DFT results

crystal, system, theory, remark, result
amorphous oxide with a metal composition of In:Ga:Zn = 1:1:2, "O atom (bonded to 1 In, 1 Ga and 1 Zn; 2.61 Å from the defect) at interstitial H (charge +1; as a hydroxyl; nearest metals Zn at 2.5 Å, Zn at 2.6 Å, In at 2.7 Å, In at 2.8 Å and Ga at 2.9 Å)", LAK on r2SCAN geometries, such values missed their lab check; a learned potential made the glass; includes a lasting rearrangement of the glass, ¹⁷O QCC (C_Q) 5.16 MHz
amorphous oxide with a metal composition of In:Ga:Zn = 3:2:1, "O atom (bonded to 2 In and 2 Ga at 1.87 to 2.39 Å), sample 1, generated by quenching, no defect introduced", r2SCAN with semicore states, such values missed their lab check; a learned potential made the glass, ¹⁷O QCC (C_Q) 2.50 MHz
amorphous InGaZnO4 (cooled at 3 K/ps), "O atom (bonded to 1 In, 1 Ga and 2 Zn; 3.80 Å from the defect) at an O vacancy (charge 0; the missing O was bonded to 1 In, 1 Ga and 2 Zn; nearest metals Zn at 1.4 Å, Zn at 1.7 Å, In at 2.3 Å, Ga at 2.7 Å and Ga at 3.1 Å)", r2SCAN, "such values missed their lab check; a learned potential made the glass; includes a lasting rearrangement of the glass; the sign means little, as η is near 1", ¹⁷O QCC (C_Q) 1.98 MHz; EFG asymmetry parameter η 0.97
amorphous Ga-Zn-O with Ga:Zn = 1:2, "O atom (bonded to 2 Ga and 2 Zn; 3.31 Å from the defect) at an O vacancy (charge 0; the missing O was bonded to 1 Ga and 2 Zn; nearest metals Ga at 1.5 Å, Zn at 1.6 Å, Zn at 2.0 Å, Ga at 3.1 Å and Zn at 3.6 Å)", r2SCAN, such values missed their lab check; a learned potential made the glass, ¹⁷O QCC (C_Q) -2.65 MHz; EFG asymmetry parameter η 0.73
amorphous oxide with a metal composition of In:Ga:Zn = 2:1:1, "O atom (bonded to 4 In; 2.41 Å from the defect) at an O vacancy (charge +2; the missing O was bonded to 3 In and 1 Zn; nearest metals In at 2.2 Å, In at 2.2 Å, In at 2.4 Å, Zn at 2.9 Å and In at 3.6 Å)", LAK on r2SCAN geometries, such values missed their lab check; a learned potential made the glass; includes a lasting rearrangement of the glass, ¹⁷O QCC (C_Q) 3.83 MHz
amorphous oxide with a metal composition of In:Ga:Zn = 4:2:3, "O atom (bonded to 1 In, 1 Ga and 1 Zn; 2.74 Å from the defect) at interstitial H (charge -1; as a hydroxyl; nearest metals Zn at 2.6 Å, In at 2.6 Å, In at 2.7 Å, Ga at 2.8 Å and Ga at 3.1 Å)", LAK on r2SCAN geometries, "such values missed their lab check; a learned potential made the glass; it may ionize in a larger cell; metals trap two of the electrons, and in HSE06 such forms are almost never as stable as charge +1", ¹⁷O QCC (C_Q) 2.92 MHz
amorphous Ga-Zn-O with Ga:Zn = 2:1, "O atom (bonded to 2 Ga and 1 Zn at 1.83 to 2.05 Å), sample 2, generated by quenching, no defect introduced", LAK on r2SCAN geometries, such values missed their lab check; a learned potential made the glass, ¹⁷O QCC (C_Q) 4.58 MHz
amorphous oxide with a metal composition of In:Ga:Zn = 10:1:1, "O atom (bonded to 4 In; 3.06 Å from the defect) at interstitial H (charge -1; as H on metal; nearest metals In at 1.8 Å, In at 1.8 Å, In at 3.2 Å, In at 3.3 Å and In at 3.5 Å)", LAK on r2SCAN geometries, such values missed their lab check; a learned potential made the glass; usually not the lowest form at this charge; includes a lasting rearrangement of the glass, ¹⁷O QCC (C_Q) -2.64 MHz
amorphous oxide with a metal composition of In:Ga:Zn = 1:1:4, "O atom (bonded to 1 In, 1 Ga and 1 Zn; 2.38 Å from the defect) at an O vacancy (charge 0; the missing O was bonded to 1 In, 1 Ga and 1 Zn; nearest metals Ga at 1.4 Å, Zn at 1.5 Å, In at 2.8 Å, Ga at 3.3 Å and Zn at 3.5 Å)", LAK on r2SCAN geometries, such values missed their lab check; a learned potential made the glass, ¹⁷O QCC (C_Q) 3.44 MHz
amorphous oxide with a metal composition of In:Ga:Zn = 4:1:1, "O atom (bonded to 4 In; 3.05 Å from the defect) at an O vacancy holding two H (charge 0; as two H on metals; the missing O was bonded to 3 In and 1 Zn; nearest metals In at 2.1 Å, In at 2.1 Å, In at 2.1 Å, In at 3.3 Å and In at 3.8 Å)", HSE06 on r2SCAN geometries, such values missed their lab check; a learned potential made the glass; includes a lasting rearrangement of the glass, ¹⁷O QCC (C_Q) -1.48 MHz
amorphous oxide with a metal composition of In:Ga:Zn = 1:3:2, "O atom (bonded to 1 In, 1 Ga and 1 Zn; 1.69 Å from the defect) at interstitial H (charge -1; as a hydroxyl; nearest metals Zn at 2.4 Å, In at 2.7 Å, Ga at 2.7 Å, Zn at 2.7 Å and In at 2.8 Å)", r2SCAN, "such values missed their lab check; a learned potential made the glass; metals trap two of the electrons, and in HSE06 such forms are almost never as stable as charge +1; includes a lasting rearrangement of the glass; the sign means little, as η is near 1", ¹⁷O QCC (C_Q) 4.26 MHz; EFG asymmetry parameter η 0.92
amorphous In-Zn-O with In:Zn = 1:5, "O atom (bonded to 4 Zn; to 5 Zn without the defect; 3.04 Å from the defect) at an O vacancy holding one H (charge -1; as H on metal; the missing O was bonded to 4 Zn; nearest metals Zn at 1.8 Å, Zn at 1.9 Å, Zn at 2.2 Å, Zn at 2.8 Å and Zn at 3.4 Å)", HSE06 on r2SCAN geometries, "such values missed their lab check; a learned potential made the glass; it may ionize in a larger cell; metals trap two of the electrons, and in HSE06 such forms are almost never as stable as charge +1; the sign means little, as η is near 1", ¹⁷O QCC (C_Q) -3.24 MHz
amorphous Ga-Zn oxide (Ga:Zn = 1:1), "O atom (bonded to 1 Ga and 2 Zn at 1.85 to 1.94 Å), defect-free, quenched sample 1", HSE06 on r2SCAN geometries, such values missed their lab check; a learned potential made the glass, ¹⁷O QCC (C_Q) -4.37 MHz
amorphous In-Ga oxide (In:Ga = 1:1), "O atom (bonded to 1 In and 2 Ga; 2.96 Å from the defect) at an O vacancy (charge +2; the missing O was bonded to 2 In and 1 Ga; nearest metals In at 2.2 Å, In at 2.2 Å, Ga at 2.3 Å, Ga at 3.5 Å and Ga at 3.5 Å)", HSE06 on r2SCAN geometries, such values missed their lab check; a learned potential made the glass, ¹⁷O QCC (C_Q) 6.32 MHz
amorphous In-Ga-O with In:Ga = 1:5, "O atom (bonded to 1 In and 2 Ga; 3.01 Å from the defect) at an O vacancy holding one H (charge +1; as H on metal; the missing O was bonded to 1 In and 3 Ga; nearest metals Ga at 2.0 Å, In at 2.3 Å, Ga at 2.4 Å, Ga at 2.9 Å and In at 3.6 Å)", HSE06 on r2SCAN geometries, such values missed their lab check; a learned potential made the glass, ¹⁷O QCC (C_Q) 5.59 MHz
amorphous Ga-Zn-O with Ga:Zn = 1:5, "O atom (bonded to 2 Ga and 2 Zn; 3.24 Å from the defect) at an O vacancy (charge +2; the missing O was bonded to 4 Zn; nearest metals Zn at 2.4 Å, Zn at 2.5 Å, Zn at 2.5 Å, Zn at 2.7 Å and Zn at 3.6 Å)", LAK on r2SCAN geometries, such values missed their lab check; a learned potential made the glass, ¹⁷O QCC (C_Q) 2.91 MHz
amorphous In-Zn-O with In:Zn = 2:1, "O atom (bonded to 2 In and 1 Zn; 3.86 Å from the defect) at interstitial H (charge -1; as a hydroxyl; nearest metals In at 2.5 Å, In at 2.8 Å, In at 2.8 Å, In at 3.1 Å and In at 3.4 Å)", r2SCAN, "such values missed their lab check; a learned potential made the glass; metals trap two of the electrons, and in HSE06 such forms are almost never as stable as charge +1; includes a lasting rearrangement of the glass", ¹⁷O QCC (C_Q) 5.07 MHz; EFG asymmetry parameter η 0.46
amorphous oxide with a metal composition of In:Ga:Zn = 3:1:2, "O atom (neighbours Ga at 1.85 Å (which has 3 O), Ga at 1.93 Å (4 O), Zn at 2.02 Å (4 O), Zn at 2.49 Å (5 O); 2.69 Å from the defect) at an O vacancy holding one H (charge +1; as H on metal; the missing O was bonded to 1 In, 1 Ga and 2 Zn; nearest metals Ga at 1.7 Å, In at 2.2 Å, Zn at 2.9 Å, Zn at 3.0 Å and Zn at 3.0 Å)", HSE06 on r2SCAN geometries, such values missed their lab check; a learned potential made the glass; includes a lasting rearrangement of the glass, ¹⁷O QCC (C_Q) 4.61 MHz; EFG asymmetry parameter η 0.22
amorphous oxide with a metal composition of In:Ga:Zn = 1:2:1, "O atom (neighbours Ga at 1.85 Å (which has 4 O), Ga at 1.96 Å (4 O), In at 2.11 Å (6 O); 3.69 Å from the defect) at interstitial H (charge -1; as H on metal; nearest metals Zn at 1.6 Å, Ga at 1.8 Å, In at 3.1 Å, Ga at 3.2 Å and Ga at 3.2 Å)", LAK on r2SCAN geometries, such values missed their lab check; a learned potential made the glass; usually not the lowest form at this charge, ¹⁷O QCC (C_Q) 4.65 MHz; EFG asymmetry parameter η 0.52
amorphous Ga2O3, "O atom (bonded to 3 Ga; 3.43 Å from the defect) at an O vacancy (charge +2; the missing O was bonded to 3 Ga; nearest metals Ga at 2.6 Å, Ga at 2.8 Å, Ga at 2.8 Å, Ga at 3.0 Å and Ga at 3.2 Å)", r2SCAN, such values missed their lab check; a learned potential made the glass, ¹⁷O QCC (C_Q) 5.70 MHz; EFG asymmetry parameter η 0.63
amorphous In-Zn-O with In:Zn = 1:1, "O atom (bonded to 2 In and 2 Zn at 2.02 to 2.34 Å), sample 3, generated by quenching, no defect introduced", r2SCAN, such values missed their lab check; a learned potential made the glass, ¹⁷O QCC (C_Q) -2.65 MHz; EFG asymmetry parameter η 0.85
amorphous oxide with a metal composition of In:Ga:Zn = 2:3:1, "O atom (bonded to 2 In and 1 Ga; 3.27 Å from the defect) at interstitial H (charge +1; as a hydroxyl; nearest metals Ga at 2.4 Å, Ga at 2.5 Å, Ga at 2.8 Å, Ga at 2.8 Å and In at 3.2 Å)", HSE06 on r2SCAN geometries, such values missed their lab check; a learned potential made the glass, ¹⁷O QCC (C_Q) 5.59 MHz
amorphous In-Ga-Zn oxide (In:Ga:Zn = 2:2:1), "O atom (bonded to 1 In, 2 Ga and 1 Zn; to 1 In, 1 Ga and 1 Zn without the defect; 3.81 Å from the defect) at interstitial H (charge +1; as a hydroxyl; nearest metals Ga at 2.3 Å, Ga at 2.3 Å, Zn at 2.4 Å, Zn at 2.5 Å and In at 2.6 Å)", r2SCAN, such values missed their lab check; a learned potential made the glass; includes a lasting rearrangement of the glass, ¹⁷O QCC (C_Q) -3.26 MHz; EFG asymmetry parameter η 0.77